crystal; space group; method; density of states within about 0.2 eV of the Fermi level [states/eV per atom]
hexagonal ZnV4GaC2; P-6m2, no. 187; N12; 0.508
tetragonal ScInBiO2; I4mm, no. 107; r2SCAN; 0.193